According to transition-state theory on r2SCAN+rVV10, the Mo monomer on a monolayer of Al strained pseudomorphically to Ru(0001) (remark: not checked against measurements; functionals disagree on its spin; the added element's arrangement is assumed) has a per-path rate constant for hopping in the lowest-barrier direction at 25 °C of 7.3e+08 s⁻¹, a per-path rate constant for hopping in the lowest-barrier direction at 100 °C of 3.9e+09 s⁻¹, a per-path rate constant for hopping in the lowest-barrier direction at 250 °C of 2.6e+10 s⁻¹ and a per-path rate constant for hopping in the lowest-barrier direction at 400 °C of 7.5e+10 s⁻¹. At the transition-state theory on PBEsol level, a single Co adatom on one layer of pseudomorphic Ni on Cu(100) (remark: not checked against measurements; the added element's arrangement is assumed) shows a per-path rate constant for hopping in the lowest-barrier direction at 25 °C of 9.6e-07 s⁻¹, a per-path rate constant for hopping in the lowest-barrier direction at 100 °C of 0.0054 s⁻¹, a per-path rate constant for hopping in the lowest-barrier direction at 250 °C of 100 s⁻¹ and a per-path rate constant for hopping in the lowest-barrier direction at 400 °C of 24000 s⁻¹.